Simulation summary

clean Si(001)-2×1, with its top layer of As, reaction Pb (adatom) + As (top layer) → Pb (top layer) + As (adatom) (incorporation of an adatom), 2.36 nm² cell by rev-vdW-DF2//r²SCAN+rVV10 (remark: not checked against measurements) -> incorporation energy (negative if favourable) 1.11 eV